{"formula": "bare TiN(100)", "case": "C atom (bonded to 3 H and C; one of 3 alike) of intact adsorbed NEt3, coverage 0.86 per nm²", "xc": "r2SCAN on r2SCAN+rVV10 geometries", "remark": "the hole is probably overscreened in this small cell", "QTAIM charge of C in the presence of the core hole, including the hole's charge [e]": -1.16, "extra electrons in the adsorbate's Bader volumes with the core hole relative to the ground state (overestimate of charge transfer)": 0.54}
{"formula": "hydrogen-passivated Si(100)-2×1 surface with a single H on every dimer atom", "case": "C atom (in CO2; bonded to 2 O, and to Si of the surface) of reacted CO2 (inserted into a surface Si-Si bond), 0.85 nm⁻² coverage", "xc": "r2SCAN on r2SCAN+rVV10 geometries", "remark": "other products may be lower; less sure, as electrons probably drifted into a level that the hole pulls down", "QTAIM charge of C in the presence of the core hole, including the hole's charge [e]": 0.25, "extra electrons in the adsorbate's Bader volumes with the core hole relative to the ground state (overestimate of charge transfer)": 0.54}
{"formula": "CoSi₂(111) (bare, Si-Co-Si termination)", "case": "C atom (bonded to 2 H, N and C; one of 2 alike) of intact adsorbed HNEt2, 0.91 nm⁻² coverage", "xc": "r2SCAN on r2SCAN+rVV10 geometries", "ground-state Bader charge of C [e]": 0.27, "QTAIM charge of C in the presence of the core hole, including the hole's charge [e]": -0.80, "extra electrons in the adsorbate's Bader volumes with the core hole relative to the ground state (overestimate of charge transfer)": 0.34}
{"formula": "Mo(110), with half a layer of O in threefold hollows (2×1)", "case": "C atom (in C3H7Cl2Si; bonded to 2 H and 2 C) of reacted Si(nPr)Cl3 (split into C3H7Cl2Si (on O) and Cl (on Mo)), coverage 0.89 per nm²", "xc": "r2SCAN on r2SCAN+rVV10 geometries", "remark": "other products may be lower", "ground-state Bader charge of C [e]": 0.01, "QTAIM charge of C in the presence of the core hole, including the hole's charge [e]": -1.06, "extra electrons in the adsorbate's Bader volumes with the core hole relative to the ground state (overestimate of charge transfer)": 0.31}